ordered Cs0.5Na0.5LaO2 [P-6m2] | vdW-DF-cx | average volume per atom: 18.6 Å³/atom
BaIn2PbO6 [R-3] | MACE-MPA-0 (machine-learned potential) | average volume per atom: 18.3 Å³/atom
Zr2Cu4ZnAl [P-3m1] | r2SCAN+rVV10 | average volume per atom: 15.0 Å³/atom
AlBNP [Pmm2] | DFT (LDA) | average volume per atom: 10.8 Å³/atom